{"compound": "ScZrRuIn", "space_group": "#99", "system": "Ti dopant on a Sc site (Ti(Sc)), 1 in 8", "method": "MACE-MPA-0 (machine-learned potential)", "substitutional energy [eV]": 0.50}